Computed values

crystal	system	functional	remark	result
intermediate in the aqueous cleavage of the Zn-O bond of Zn(OH)(H2O)2-OZn(OH)(H2O)2 (a cluster model of an oxide of In, Ga, Zn or Sn, such as IGZO or ITO) by NH3	3 further explicit waters, etchant at 1 mol/L, a path on which the metal first binds the new group; at this point: with the bond whole and a new group other than water on the metal	B3LYP-D4/C-PCM	-	Zn–O_LG distance (LG: leaving group) 2.013 Å; internuclear separation R(Zn–N) of the new bond 2.062 Å; bond angle between the newly attached and departing groups 110 °
bond scission in a free GeH3(OH) molecule to form GeH3 and OH	-	PBE0-D3(BJ)//ωB97X-D3(BJ)	not checked against measurements	D_0 4.09 eV